First-principles data

We ran r2SCAN meta-GGA on Ba2MgF6 in I4/mmm, no. 139 and found that its total magnetic moment per atom is 0.00 μB/atom.

We ran HSE06 hybrid DFT on Mg3(PO4)2 in Cmce, no. 64 and found that its total magnetic moment per atom is 0.00 μB/atom.

When Cs2MgTe2 in Ibam, no. 72 is calculated with r2SCAN meta-GGA, the total magnetic moment per atom is 0.00 μB/atom.

When Sr2GaPbN in P21/m is calculated with r2SCAN+rVV10, the total magnetic moment per atom is 0.00 μB/atom.

We ran r2SCAN+rVV10 on Tl2MgTe2 in Ibam, no. 72 and found that its total magnetic moment per atom is 0.00 μB/atom.

We ran r2SCAN+rVV10 on CsThCuPo3 in P21/m and found that its total magnetic moment per atom is 0.00 μB/atom.

When In3GaSe3 in Pnnm, no. 58 is calculated with HSE06 hybrid DFT, the total magnetic moment per atom is 0.00 μB/atom.

When BaSnF4 in P4/nmm is calculated with r2SCAN+rVV10, the total magnetic moment per atom is 0.00 μB/atom.

We ran DFT-LDA on Pt4Si in Cmmm, no. 65 and found that its total magnetic moment per atom is 0.00 μB/atom.

We ran r2SCAN meta-GGA on Sr2ZrTiN4 in P4/nmm, no. 129 and found that its total magnetic moment per atom is 0.00 μB/atom.

We ran r2SCAN meta-GGA on CaY2HfTe6 in C2/m, no. 12 and found that its total magnetic moment per atom is 0.00 μB/atom.

We ran r2SCAN meta-GGA on CaLa2Al3O9 in P-3c1 (remark: the magnetic order is undecided) and found that its total magnetic moment per atom is 0.06 μB/atom.

We ran r2SCAN+rVV10 on In3Se4S in P1, no. 1 and found that its total magnetic moment per atom is 0.00 μB/atom.

We ran r2SCAN meta-GGA on SrLaScHfO6 in Pc, no. 7 and found that its total magnetic moment per atom is 0.00 μB/atom.

When CdZnGeSiN4 in I-4, no. 82 is calculated with r2SCAN meta-GGA, the total magnetic moment per atom is 0.00 μB/atom.

When RhF3 in R-3c, no. 167 is calculated with r2SCAN meta-GGA, the total magnetic moment per atom is 0.00 μB/atom.

We ran r2SCAN+rVV10 on BaAgC4 in P6/mmm, no. 191 and found that its total magnetic moment per atom is 0.00 μB/atom.

We ran r2SCAN meta-GGA on Ta2CSe in R-3m, no. 166 and found that its total magnetic moment per atom is 0.00 μB/atom.

When LuRh2B2 in I4/mmm, no. 139 is calculated with r2SCAN meta-GGA, the total magnetic moment per atom is 0.00 μB/atom.

When InGeI3 in Pnma, no. 62 is calculated with r2SCAN+rVV10, the total magnetic moment per atom is 0.00 μB/atom.

When Sr2ThO4 in Pbam, no. 55 is calculated with r2SCAN meta-GGA, the total magnetic moment per atom is 0.00 μB/atom.

When NiPt2PbSb2 in P63/mmc, no. 194 is calculated with r2SCAN meta-GGA, the total magnetic moment per atom is 0.00 μB/atom.

We ran r2SCAN meta-GGA on ScGa3 in I4/mmm, no. 139 and found that its total magnetic moment per atom is 0.00 μB/atom.

When Be6BCl3F12 in R3m, no. 160 is calculated with r2SCAN meta-GGA, the total magnetic moment per atom is 0.00 μB/atom.

When In16SbTe7S16 in Cmm2 is calculated with HSEsol (remark: the magnetic order is undecided), the total magnetic moment per atom is 0.03 μB/atom.

When Be6BN4 in R3m, no. 160 is calculated with r2SCAN meta-GGA, the total magnetic moment per atom is 0.00 μB/atom.

When (H3O)HgF3 in R-3 is calculated with r2SCAN+rVV10, the total magnetic moment per atom is 0.00 μB/atom.

When Ag2Mg2AlV3O12 in Cc is calculated with DFT (PBEsol), the total magnetic moment per atom is 0.00 μB/atom.

We ran r2SCAN+rVV10 on Ba4HfBi4 in P-43n, no. 218 and found that its total magnetic moment per atom is 0.00 μB/atom.

We ran r2SCAN meta-GGA on AlB12C6N10 in Amm2, no. 38 and found that its total magnetic moment per atom is 0.00 μB/atom.

We ran r2SCAN+rVV10 on Cs2YNi4Ge4 in I4/mmm, no. 139 and found that its total magnetic moment per atom is 0.00 μB/atom.

When WO3 in P21/c, no. 14 is calculated with r2SCAN+U+rVV10, the total magnetic moment per atom is 0.00 μB/atom.